1. CeAgCd2 [Fm-3m]: r2SCAN magnetic moment 0.21 μB/atom
2. CoNiAl6 [R3m], (11-20) slab, 5.5-Å-thick slab: PBEsol magnetic moment 0.21 μB/atom